{"compound": "trigonal ZnCd₅Se₂Te₄", "space_group": "P3m1, no. 156", "method": "r²SCAN", "formation energy [eV/atom]": -0.61}
{"compound": "CaMgNbN3", "space_group": "C2", "method": "PBE0", "calculated band gap [eV]": 2.95}
{"compound": "L12 Ni3Sn", "space_group": "Pm-3m", "method": "GGA-PBEsol", "density of states within about 0.4 eV of the Fermi level [states/eV per atom]": 0.849}
{"compound": "tetragonal LaPt₂Ga₂ intermetallic", "space_group": "P4/nmm, no. 129", "method": "SevenNet-0 (machine-learned potential)", "volume [Å³/atom]": 19.9}
{"compound": "orthorhombic SrRhNiBiSb", "space_group": "Pma2, no. 28", "system": "SL with (m, n) = (2, 2)", "method": "SevenNet-l3i5 (machine-learned potential)", "shear modulus (Hill average) [GPa]": 16.63, "Young's modulus (Hill average) [GPa]": 46.18, "Poisson's ratio (Hill average)": 0.389, "longitudinal speed of sound in a polycrystal [km/s]": 3.295, "transverse speed of sound in a polycrystal [km/s]": 1.406, "elastic Debye temperature [K]": 166.6}
{"compound": "cubic Gd₃GaO (gadolinium gallium oxide)", "space_group": "Pm-3m, no. 221", "method": "GGA-PBEsol", "volume [Å³/atom]": 20.8}
{"compound": "orthorhombic WNiRh intermetallic", "space_group": "Amm2, no. 38", "system": "SL with (m, n) = (1, 1)", "method": "SevenNet-0 (machine-learned potential)", "formation energy [eV/atom]": -0.19}
{"compound": "L11 PtAg", "space_group": "R-3m", "method": "vdW-DF3-opt1", "volume [Å³/atom]": 15.8}
{"compound": "BaLaCuS3", "space_group": "P21/m", "method": "GGA-PBEsol", "calculated band gap [eV]": 0.76}
{"compound": "orthorhombic HfZr₂N (hafnium zirconium nitride)", "space_group": "Cmc2₁, no. 36", "method": "r²SCAN", "density of states within about 0.4 eV of the Fermi level [states/eV per atom]": 0.607}
{"compound": "Ti₂PSe₂", "system": "free-standing 2D crystal, parallel bilayer, Se-on-Ti stacking", "method": "LDA", "calculated band gap [eV]": 0.00}
{"compound": "orthorhombic CdHgOTe", "space_group": "I2₁2₁2₁, no. 24", "system": "SL with (m, n) = (1, 1)", "method": "SevenNet-l3i5 (machine-learned potential)", "remark": "doubtful: it relaxed to a cell whose proportions differ from the given one's by over 8%", "bulk modulus [GPa]": 60}